Calculated properties

MgTiCuIn [P4mm, tetragonal], (110) facet, 8.5 Å thick film; r²SCAN+rVV10; surface energy σ 1.36 J/m^2
Pb4S3Se [P21/m], (010) surface, 10.5 Å film; MACE-MPA-0 (machine-learned potential); surface energy σ 0.32 J/m^2
Cd5S4Se [I-4, tetragonal], (100) facet, 4.6 Å thick film; r²SCAN+rVV10; surface energy σ 0.77 J/m^2
CoNiSi [Pnma, orthorhombic], (001) facet, 7.0 Å thick film; DFT-r2SCAN; surface energy σ 2.32 J/m^2
Ca2Mg2Cu [R-3m], (11-20) surface, 5.2 Å film; DFT-HSE06 (remark: doubtful: it includes the strain energy of another functional's geometry); surface energy σ 0.60 J/m^2
Mg4CuZn [I422], (100) surface, 6.5 Å film; DFT-HSE06 (remark: doubtful: it includes the strain energy of another functional's geometry); surface energy σ 0.96 J/m^2
In2GeTe [I-42d], (110) surface, 9.0 Å film; HISS (remark: doubtful: it includes the strain energy of another functional's geometry); surface energy σ 0.49 J/m^2
PtAu5Cu6 [Immm], (001) surface, 11.8 Å film; DFT-HSE06 (remark: doubtful: it includes the strain energy of another functional's geometry); surface energy σ 1.21 J/m^2
La3PAs2 [Immm, orthorhombic], (001) facet, 12.9 Å thick film; PET-MAD-S 1.6 (machine-learned potential); surface energy σ 1.24 J/m^2
SrS3 [Aea2, orthorhombic], (010) facet, 16.1 Å thick film; DFT (LDA) (remark: doubtful: it includes the strain energy of another functional's geometry); surface energy σ 0.39 J/m^2
NaAuO2 [Cmcm, orthorhombic], (100) facet, 9.0 Å thick film; DFT-HSE06; surface energy σ 0.21 J/m^2
FeCo4Ga5 [P4/mmm, tetragonal], (110) facet, 8.0 Å thick film; DFT-r2SCAN (remark: doubtful: it includes the strain energy of another functional's geometry); surface energy σ 1.32 J/m^2
Sr3RhIn3Sn2 [P-62m, hexagonal], (10-10) facet, 20.0 Å thick film; DFT-r2SCAN; surface energy σ 0.69 J/m^2
YTlSeTe [P-6m2, hexagonal], (11-20) facet, 10.5 Å thick film; r²SCAN+rVV10; surface energy σ 0.66 J/m^2
Ru3Co2Cu [Amm2, orthorhombic], (010) facet, 7.9 Å thick film; DFT-PBEsol; surface energy σ 3.00 J/m^2
TaNb2Mo3 [Pmma, orthorhombic], (001) facet, 9.6 Å thick film; DFT-r2SCAN; surface energy σ 3.50 J/m^2
TlSbF6 [C2/m, monoclinic], (100) facet, 11.4 Å thick film; DFT-HSE06 (remark: doubtful: it includes the strain energy of another functional's geometry); surface energy σ 0.04 J/m^2
KLiO [Cmce, orthorhombic], (001) facet, 12.8 Å thick film; WC (remark: doubtful: it includes the strain energy of another functional's geometry); surface energy σ 0.95 J/m^2
AgSbSe [Pnma, orthorhombic], (010) facet, 6.4 Å thick film; PET-OMAD-S+D3(BJ) (machine-learned potential); surface energy σ 0.49 J/m^2
CsSbF4 [C2, monoclinic], (100) facet, 3.8 Å thick film; r²SCAN+D3(BJ)-ATM; surface energy σ 0.18 J/m^2
BaMg2Ag2Ga2 [R-3m, rhombohedral], (10-11) facet, 7.8 Å thick film; PET-MAD-S 1.6 (machine-learned potential); surface energy σ 1.03 J/m^2
HfV2B6 [P6/mmm, hexagonal], (10-10) facet, 4.6 Å thick film; DFT-PBEsol; surface energy σ 3.92 J/m^2
Sr4ZnIn [P4/mmm], (110) surface, 8.4 Å film; SOGGA (remark: doubtful: it includes the strain energy of another functional's geometry); surface energy σ 0.52 J/m^2
NiAg2Cu4 [R3m, rhombohedral], (11-20) facet, 4.0 Å thick film; DFT-PBEsol; surface energy σ 1.58 J/m^2